CrTaO4 (I41md) / PBE+rVV10L+U / net magnetization 0.50 μ_B/atom
(110)-oriented Co$_{2}$FeAl surface (Fm$\bar{3}$m), 8.0 Å thick / WC / net magnetization 1.21 μ_B/atom